First-principles data

triclinic Rb2UO2Cl4·2H2O in P-1, no. 2 by DFT (r2SCAN) → avg. Bader charge (Rb) 0.89 e, avg. Bader charge (U) 2.88 e, avg. Bader charge (O) -1.08 e, avg. Bader charge (H) 0.59 e, avg. Bader charge (Cl) -0.68 e
orthorhombic Zr3Zn3Ga in Imm2, no. 44 by DFT (r2SCAN) → avg. Bader charge (Zr) 1.16 e, avg. Bader charge (Zn) -0.88 e, avg. Bader charge (Ga) -0.86 e
orthorhombic BaCaPdSi3 in Fmmm, no. 69 by DFT (r2SCAN) → avg. Bader charge (Ba) 1.24 e, avg. Bader charge (Ca) 1.43 e, avg. Bader charge (Pd) -0.97 e, avg. Bader charge (Si) -0.57 e
monoclinic VBrF in C2/m, no. 12 by r2SCAN+U+rVV10 → avg. Bader charge (V) 1.48 e, avg. Bader charge (Br) -0.66 e, avg. Bader charge (F) -0.82 e
hexagonal LaGdZn6Si3 in P-6, no. 174 by DFT (r2SCAN) → avg. Bader charge (La) 1.42 e, avg. Bader charge (Gd) 1.50 e, avg. Bader charge (Zn) -0.03 e, avg. Bader charge (Si) -0.92 e
rhombohedral Ba2Pd in R3m, no. 160 by r2SCAN+rVV10 → avg. Bader charge (Ba) 0.81 e, avg. Bader charge (Pd) -1.62 e
tetragonal gadolinium orthotantalate (GdTaO4) in I41/a, no. 88 by DFT (r2SCAN) → avg. Bader charge (Gd) 2.25 e, avg. Bader charge (Ta) 2.91 e, avg. Bader charge (O) -1.29 e
rhombohedral Sc2PTe in R3m, no. 160 by DFT (r2SCAN) → avg. Bader charge (Sc) 1.62 e, avg. Bader charge (P) -1.96 e, avg. Bader charge (Te) -1.27 e
rhombohedral La2Pt15Ag2 in R-3m, no. 166 by DFT (r2SCAN) → avg. Bader charge (La) 1.81 e, avg. Bader charge (Pt) -0.28 e, avg. Bader charge (Ag) 0.28 e
rhombohedral Hf2Cu2Zn15 in R-3m, no. 166 by DFT (r2SCAN) → avg. Bader charge (Hf) 1.50 e, avg. Bader charge (Cu) -0.28 e, avg. Bader charge (Zn) -0.16 e
CaMg2 in I4/mmm by DFT (r2SCAN) → avg. Bader charge (Ca) 1.20 e, avg. Bader charge (Mg) -0.60 e
La2CuZrO6 in P21/m by r2SCAN+U → avg. Bader charge (La) 2.15 e, avg. Bader charge (Cu) 1.15 e, avg. Bader charge (Zr) 2.64 e, avg. Bader charge (O) -1.35 e
hexagonal Ba3Sr4(BO3)3F5 in P63mc, no. 186 by DFT (r2SCAN) → avg. Bader charge (Ba) 1.65 e, avg. Bader charge (Sr) 1.67 e, avg. Bader charge (B) 2.37 e, avg. Bader charge (O) -1.61 e, avg. Bader charge (F) -0.86 e
spinel zinc thiochromite in Fd-3m, no. 227 by DFT (r2SCAN) → avg. Bader charge (Zn) 0.98 e, avg. Bader charge (Cr) 1.43 e, avg. Bader charge (S) -0.96 e
ZrNb2Ru in Immm by DFT (r2SCAN) → avg. Bader charge (Zr) 1.29 e, avg. Bader charge (Nb) 0.19 e, avg. Bader charge (Ru) -1.66 e
cubic BaSrHfNbO6 in F-43m, no. 216 by DFT (r2SCAN) → avg. Bader charge (Ba) 1.56 e, avg. Bader charge (Sr) 1.64 e, avg. Bader charge (Hf) 2.58 e, avg. Bader charge (Nb) 2.58 e, avg. Bader charge (O) -1.39 e
monoclinic gadolinium orthoborate (GdBO3) in C2/c, no. 15 by DFT (r2SCAN) → avg. Bader charge (Gd) 2.22 e, avg. Bader charge (B) 2.43 e, avg. Bader charge (O) -1.55 e
rhombohedral Ta7V6 in R-3m, no. 166 by DFT (r2SCAN) → avg. Bader charge (Ta) -0.04 e, avg. Bader charge (V) 0.04 e
monoclinic Ba2Ni2Ge2N in C2/m, no. 12 by DFT (r2SCAN) → avg. Bader charge (Ba) 1.27 e, avg. Bader charge (Ni) -0.14 e, avg. Bader charge (Ge) -0.46 e, avg. Bader charge (N) -1.34 e
Mg3Bi in Pm-3m by DFT (r2SCAN) → avg. Bader charge (Mg) 0.91 e, avg. Bader charge (Bi) -2.72 e
monoclinic SrAuScSe3 in P21/m, no. 11 by DFT (r2SCAN) → avg. Bader charge (Sr) 1.52 e, avg. Bader charge (Au) -0.16 e, avg. Bader charge (Sc) 1.81 e, avg. Bader charge (Se) -1.06 e
monoclinic Sc3MgHf in P21/m, no. 11 by DFT (r2SCAN) → avg. Bader charge (Sc) 0.58 e, avg. Bader charge (Mg) 0.72 e, avg. Bader charge (Hf) -2.47 e
monoclinic Fe6BP in C2, no. 5 by DFT (r2SCAN) → avg. Bader charge (Fe) 0.30 e, avg. Bader charge (B) -0.81 e, avg. Bader charge (P) -1.01 e
rhombohedral Pd3AuBi6Sb2 in R-3, no. 148 by r2SCAN+rVV10 → avg. Bader charge (Pd) -0.52 e, avg. Bader charge (Au) -0.71 e, avg. Bader charge (Bi) 0.33 e, avg. Bader charge (Sb) 0.15 e